Task: estimate the r2SCAN result for Cu₃Mo₂O₁₀ (space group P2₁/c, no. 14).
Answer: modulus of elasticity in shear 26 GPa and Young modulus 63 GPa

Task: estimate the r2SCAN result for CaSi₇N₁₀(011) (space group Pc, no. 7) (remark: may be polar).
Answer: surface energy σ 2.3 J/m^2

Q: What does r2SCAN+rVV10 give for TlUF₆(100) (space group Fm-3m, no. 225)?
A: The ionization potential (IP) is 6.6 eV.

Q: What does r2SCANh give for Ag₄ScGa₃(SO₄)₈ (space group C2/m, no. 12)?
A: The volume per atom is 13 Å³ per atom.

Task: estimate the r2SCAN result for CeMo₂Si₂C (space group P4/mmm, no. 123).
Answer: ΔEf -0.5 eV atom⁻¹

Task: estimate the r2SCAN result for the (010) surface of Rb5YO4 (space group Pmmn).
Answer: surface energy σ 0.4 J/m^2

Task: estimate the r2SCAN+rVV10 result for LiNbO3-type zinc tin trioxide(11-23) (space group R3c, no. 161) (remark: may be polar).
Answer: surface energy σ 2.0 J/m^2

Q: What does PET-MAD, on structures that it relaxed and DFT didn't give for Bi₃SnS₆(131) (space group Cmc2₁, no. 36) (remark: on the second side of (131), next to Bi and S)?
A: The dissociative adsorption barrier of gas-phase H₂ (MLIP, on MLIP-relaxed structures) is 0.571 eV, the ΔE‡(H₂* dissociation, MLIP//MLIP) is 0.65 eV, the H₂ dissociation TS energy from a machine-learning potential on structures it optimized is 0.57 eV and the E_ads(dissociated H₂, adjacent fragments, MLIP//MLIP) is 0.21 eV.

Q: What does r2SCAN give for MnNi4 (space group I4/m)?
A: The degree of elongation of the equilibrium particle shape is 1.01, the Wulff shape flatness is 1, the area-weighted mean surface energy from the Wulff construction is 2.146 J/m^2, the formation energy of a 5 nm nanoparticle is 0.081 eV atom⁻¹ and the sphericity Ψ of the equilibrium particle shape is 0.94.

Task: estimate the HSEsol result for SrMg₈Cd₂₃Se₃₂ (space group P-42m, no. 111).
Answer: volume per atom 28 Å³ per atom

Task: estimate the r2SCAN+rVV10 result for CuBe₂GaSe₄ (space group I-4, no. 82).
Answer: volume per atom 19 Å³ per atom

Q: What does r2SCAN give for HfWSi(11-21) (space group P-62m, no. 189)?
A: The surface energy σ is 2.4 J/m^2.